Simulation summary

Crystal  Case  Functional  Remark  Energy released on binding a free Br atom, with the defect in charge state 0 both before and after [eV]  Binding energy relative to an isolated Br atom (positive if bound) with the Fermi level at the valence band maximum of In0.5Ga0.5As [eV]
As dangling bond (backed by one As, one Ga and one In) with added Br near the interface of Al2O3 on As-terminated In0.5Ga0.5As(001)  top interface Al2O3/In0.5Ga0.5As(001) with As termination, no. 1, 0.9 Å on the In0.5Ga0.5As side  HISS  one site in one model; the carrier is trapped on other atoms nearby; the site was built around H, so may be tight; a lower structure may be missing; the passivant also bonds to other atoms; not checked against measurements  2.11  2.11